Simulation summary

phonons alone in r²SCAN, at 300 K predicts that C3 Ta2 V2 [C2/m] has a r2SCAN electron mean free path at 300 K of 5.1 nm.
phonons alone in r²SCAN, at 300 K predicts that Heusler Rh2CuSn [Fm-3m] has a r2SCAN electron mean free path at 300 K of 34.0 nm.
phonons alone in r²SCAN, at 300 K gives MgCu2-type DyAl2 a r2SCAN electron mean free path at 300 K of 5.8 nm.
phonons alone in r²SCAN, at 300 K gives Zr5Sb3N [P63/mcm] a r2SCAN electron mean free path at 300 K of 1.9 nm.
phonons alone in r²SCAN, at 300 K predicts that Ni1 Si1 Zr2 [P2_1/m] has a r2SCAN electron mean free path at 300 K of 2.8 nm.
phonons alone in r²SCAN, at 300 K gives La3 N6 Ta2 [I4/mmm] a r2SCAN electron mean free path at 300 K of 7.8 nm.
phonons alone in r²SCAN, at 300 K predicts that B2 ZrZn has a r2SCAN electron mean free path at 300 K of 20.3 nm.
phonons alone in r²SCAN, at 300 K predicts that Hf1 N4 Ti4 [I4/m] has a r2SCAN electron mean free path at 300 K of 3.3 nm.